## V2Mo2O7 (space group C2/m)
PET-OMat-S (machine-learned potential) results
remark: doubtful: it relaxed to a cell whose proportions differ from the given one's by over 8%; without LO-TO splitting
highest optical phonon frequency at Γ: 804 cm-1

## Sn5Pb2Si3 (space group Imm2), on the lattice of Sn5Ge2Si3
PBEsol results
theoretical energy gap: 0.00 eV

## ScAgGa (space group P-62m)
SCAN results
electronic density of states near the Fermi level (within about 0.2 eV): 0.334 states/eV per atom

## FeS2I (space group C2/m)
PBEsol results
mean S-site bond distance (CN = 4): 2.362 Å

## Pb3CdSSe3 (space group Imm2), +2% uniaxial strain along [100]
M06-SX results
theoretical energy gap: 1.52 eV

## SrCoPdO6 (space group P-31c)
BEEF-vdW results
magnetization M: 0.33 μ_B/atom

## Gd2CuO4 (space group I4/mmm), -2.4% uniaxial strain along [100]
HSE06 results
magnetization M: 1.99 μ_B/atom

## Fe2PtAlC (space group P4/mmm)
LDA results
remark: doubtful
ΔH_f: -0.16 eV per atom